Computed values

HSE06-D3(BJ)//r2SCAN+rVV10 predicts that the etch step (*O)3Si(OH) + HF(g) → (*O)3SiF + H2O(g) (HF replacing OH) on amorphous SiO$_{2}$ surface with 1.4 free OH/nm² (at the Si atom initially coordinated to four O atoms at 1.62, 1.64, 1.64 and 1.66 Å, breaking the 1.62 Å bond, 1.45 nm² supercell) (remark: one patch of a glass that a learned potential made; one site of one small amorphous model; other bonds change too; the surface is metastable, as it has a lower form) has a theoretical post-step slab gap (thin slab, incl. surface states, free of gaseous products) of 6.95 eV, a vacuum-referenced energy of the slab's highest occupied state after reaction and desorption of any volatile product of -8.98 eV and a bottom of the slab's unoccupied states relative to vacuum at the end of the step, with any evolved gas removed of -2.03 eV.